- H_i in a-In-Ga-Zn-O (In:Ga:Zn = 2:1:3), N = 162 atoms, sample 3, EF − E_CBM = 0, with respect to ½H2: DD-PBE0 (remark: a learned potential made the glass; not checked against measurements; includes a lasting rearrangement of the glass) most-stable-site formation energy (charge -1, OH plus two adjacent trapped electrons) -0.12 eV
- H interstitial in amorphous Ga-Zn-O (Ga:Zn = 2:1), N = 168 atoms, sample 5, EF − E_CBM = 0, with respect to ½H2: r2SCAN (remark: a learned potential made the glass; not checked against measurements) defect formation energy at the lowest-energy site, q = +1 -0.37 eV, formation energy E_f at the most favorable site for charge -1, with the -1 state restricted to the hydride -0.44 eV
- H interstitial in amorphous Ga-Zn-O (Ga:Zn = 1:2), N = 156 atoms, sample 5, EF − E_CBM = 0, with respect to ½H2: HSE06 (relaxed in HSE06) (remark: a learned potential made the glass; not checked against measurements) defect formation energy at the lowest-energy site, q = +1 -0.56 eV, formation energy E_f at the most favorable site for charge -1, with the -1 state restricted to the hydride -0.27 eV
- V_O defect in amorphous In-Zn oxide, In/Zn = 1/1, N = 162 atoms, sample 4, EF − E_CBM = 0, with respect to ½O2: DD-PBE0 (remark: a learned potential made the glass; not checked against measurements) defect formation energy at the lowest-energy site, q = +2 1.94 eV, defect formation energy at the lowest-energy site, q = 0 1.97 eV
- interstitial H in amorphous In-Zn oxide (In:Zn = 1:2), 156-atom sample no. 7, Fermi level at the conduction band minimum, against ½H2: HISS (remark: a learned potential made the glass; not checked against measurements; includes a lasting rearrangement of the glass) most-stable-site formation energy (charge -1, OH plus two adjacent trapped electrons) -0.14 eV
- H_i in a-In-Ga-Zn-O (In:Ga:Zn = 5:1:6), N = 162 atoms, sample 7, EF − E_CBM = 0, with respect to ½H2: HISS (remark: a learned potential made the glass; not checked against measurements; includes a lasting rearrangement of the glass) most-stable-site formation energy (charge -1, OH plus two adjacent trapped electrons) -0.43 eV
- H_i in a-In-Ga-Zn-O (In:Ga:Zn = 10:1:1), N = 177 atoms, sample 7, EF − E_CBM = 0, with respect to ½H2: r2SCAN (remark: a learned potential made the glass; not checked against measurements) defect formation energy at the lowest-energy site, q = +1 -1.59 eV, formation energy E_f at the most favorable site for charge -1, with the -1 state restricted to the hydride 0.82 eV
- V_O in a-In-Ga-Zn-O (In:Ga:Zn = 2:1:1), N = 171 atoms, sample 4, EF − E_CBM = 0, with respect to ½O2: r2SCAN (remark: a learned potential made the glass; not checked against measurements) defect formation energy at the lowest-energy site, q = 0 2.73 eV
- interstitial H in amorphous Ga-Zn oxide (Ga:Zn = 1:1), 162-atom sample no. 2, Fermi level at the conduction band minimum, against ½H2: HISS (remark: a learned potential made the glass; not checked against measurements; corrected for the glass's own relaxation) defect formation energy at the lowest-energy site, q = +1 0.03 eV
- V_O in a-In-Ga-Zn-O (In:Ga:Zn = 1:2:1), N = 171 atoms, sample 3, EF − E_CBM = 0, with respect to ½O2: DD-PBE0 (remark: a learned potential made the glass; not checked against measurements) defect formation energy at the lowest-energy site, q = 0 2.66 eV
- interstitial H in amorphous In-Ga-Zn oxide (In:Ga:Zn = 1:1:2), 162-atom sample no. 4, Fermi level at the conduction band minimum, against ½H2: DD-PBE0 (remark: a learned potential made the glass; not checked against measurements; includes a lasting rearrangement of the glass) most-stable-site formation energy (charge -1, OH plus two adjacent trapped electrons) -0.80 eV
- H interstitial in amorphous InGaZnO4 (cooling rate 3 K/ps), N = 168 atoms, sample 6, EF − E_CBM = 0, with respect to ½H2: r2SCAN (remark: a learned potential made the glass; not checked against measurements; the trap may ionise in a larger cell) most-stable-site formation energy (charge -1, OH plus two adjacent trapped electrons) 0.46 eV